Simulation summary

r2SCAN+rVV10 run on initially bare monoclinic WO3(001), after replacing 5.5 O per nm² by 2 Cl each, 1.08 nm² cell (remark: a rebuilt layer, which a real surface needn't reach) finished: E_vac(modified) − E_vac(unmodified), each relative to the potential deep in the slab = 0.17 eV
RPBE//r2SCAN+rVV10 run on initially unpassivated, dimerized silicon (100) in the buckled p(2×2) structure, after adsorbing 10.2 iodine atoms per nm², lateral cell area of 1.18 nm² (remark: a rebuilt layer, which a real surface needn't reach; r2SCAN+rVV10 missed its lab check on level shifts) finished: E_vac(modified) − E_vac(unmodified), each relative to the potential deep in the slab = 0.20 eV
HSE06//r2SCAN+rVV10 run on germanium (110) surface, fully hydrogen-terminated with one H per top Ge atom, after adsorbing 4.4 H per nm², lateral cell area of 1.36 nm² (remark: a rebuilt layer, which a real surface needn't reach; r2SCAN+rVV10 missed its lab check on level shifts) finished: E_vac(modified) − E_vac(unmodified), each relative to the potential deep in the slab = 0.03 eV
RPBE//r2SCAN+rVV10 run on GaN(0001), with three F for every four top Ga atoms, after replacing 5.7 N per nm² by 3 F each, 1.05 nm² cell (remark: a rebuilt layer, which a real surface needn't reach; the polar slab has an unscreened field) finished: E_vac(modified) − E_vac(unmodified), each relative to the potential deep in the slab = 0.66 eV
RPBE//r2SCAN+rVV10 run on pristine monoclinic HfO2(-111) slab after swapping 6.9 O atoms per nm² for 2 Br atoms each, lateral cell area of 1.31 nm² (remark: a rebuilt layer, which a real surface needn't reach) finished: E_vac(modified) − E_vac(unmodified), each relative to the potential deep in the slab = 2.01 eV
HSE06//r2SCAN+rVV10 run on initially clean m-ZrO2(001) after O → 2 Cl exchange at 0.9 O/nm² (rearranged structure), lateral cell area of 1.07 nm² finished: E_vac(modified) − E_vac(unmodified), each relative to the potential deep in the slab = 0.31 eV
rev-vdW-DF2//r2SCAN+rVV10 run on H-covered GaAs(110) at a coverage of 5.9 H atoms/nm², starting from the clean surface, lateral cell area of 1.35 nm² (remark: r2SCAN+rVV10 missed its lab check on level shifts) finished: E_vac(modified) − E_vac(unmodified), each relative to the potential deep in the slab = -0.11 eV
RPBE//r2SCAN+rVV10 run on α-quartz SiO2(10-10) with 7.6 vicinal silanols per nm², after adsorbing 6.1 HF per nm², lateral cell area of 1.31 nm² finished: E_vac(modified) − E_vac(unmodified), each relative to the potential deep in the slab = 0.20 eV
r2SCAN+rVV10 run on diamond(111), with one H on each top C atom, after adsorbing 2.3 HF per nm², 0.88 nm² cell (remark: a rebuilt layer, which a real surface needn't reach; this method missed its lab check on level shifts) finished: E_vac(modified) − E_vac(unmodified), each relative to the potential deep in the slab = 0.90 eV
rev-vdW-DF2//r2SCAN+rVV10 run on 4H-SiC(000-1), with one H on each top C atom, after adsorbing 8.1 H per nm², 0.98 nm² cell (remark: a rebuilt layer, which a real surface needn't reach; on the hexagonally stacked one of this polytype's two terraces; r2SCAN+rVV10 missed its lab check on level shifts) finished: E_vac(modified) − E_vac(unmodified), each relative to the potential deep in the slab = 0.57 eV
r2SCAN+rVV10 run on a rearranged form of bare β-Si3N4(0001), after adsorbing 0.7 HF per nm², 1.50 nm² cell finished: E_vac(modified) − E_vac(unmodified), each relative to the potential deep in the slab = -0.20 eV
RPBE//r2SCAN+rVV10 run on reconstructed hydroxylated tetragonal SrTiO3(001), SrO-terminated, with OH bridging two Sr and lattice OH, after replacing 0.8 OH per nm² by F, lateral cell area of 1.21 nm² finished: E_vac(modified) − E_vac(unmodified), each relative to the potential deep in the slab = 0.26 eV
rev-vdW-DF2//r2SCAN+rVV10 run on initially bare Cu2O(111) surface at HBr coverage of 0.8 nm⁻², lateral cell area of 1.24 nm² (remark: a rebuilt layer, which a real surface needn't reach; its electronic state is in doubt) finished: E_vac(modified) − E_vac(unmodified), each relative to the potential deep in the slab = -0.09 eV
rev-vdW-DF2//r2SCAN+rVV10 run on initially bare anatase TiO2(001), after replacing 10.9 O per nm² by 2 F each, 1.28 nm² cell (remark: a rebuilt layer, which a real surface needn't reach; the starting surface has a lower form) finished: E_vac(modified) − E_vac(unmodified), each relative to the potential deep in the slab = 2.08 eV
rev-vdW-DF2//r2SCAN+rVV10 run on initially bare hexagonal La2O3(0001) surface with 2 F in place of each of 1.7 O per nm², lateral cell area of 1.20 nm² finished: E_vac(modified) − E_vac(unmodified), each relative to the potential deep in the slab = 0.21 eV
r2SCAN+rVV10 run on monolayer MoS2, after adsorbing 5.7 H per nm², 1.40 nm² cell (remark: a rebuilt layer, which a real surface needn't reach; its electronic state is in doubt) finished: E_vac(modified) − E_vac(unmodified), each relative to the potential deep in the slab = -0.38 eV
RPBE//r2SCAN+rVV10 run on non-crystalline Si2N2O with surface densities of 1.7 NH2, 3.4 OH and 3.4 NH per nm², after adsorbing 0.8 HF per nm², lateral cell area of 1.18 nm² (remark: a rebuilt layer, which a real surface needn't reach; one patch of a glass that a learned potential made; the starting surface has a lower form) finished: E_vac(modified) − E_vac(unmodified), each relative to the potential deep in the slab = 0.12 eV
RPBE//r2SCAN+rVV10 run on initially bare MgO(100), after adsorbing 11.4 HBr per nm², 1.41 nm² cell (remark: a rebuilt layer, which a real surface needn't reach) finished: E_vac(modified) − E_vac(unmodified), each relative to the potential deep in the slab = 3.04 eV
RPBE//r2SCAN+rVV10 run on initially clean rutile GeO2(110) with 8.4 adsorbed HCl molecules per nm², lateral cell area of 1.07 nm² (remark: sensitive to the slab's thickness) finished: E_vac(modified) − E_vac(unmodified), each relative to the potential deep in the slab = 0.45 eV
rev-vdW-DF2//r2SCAN+rVV10 run on initially bare InP(110), after adsorbing 20.4 F per nm², 1.47 nm² cell (remark: a rebuilt layer, which a real surface needn't reach; r2SCAN+rVV10 missed its lab check on level shifts) finished: E_vac(modified) − E_vac(unmodified), each relative to the potential deep in the slab = 1.10 eV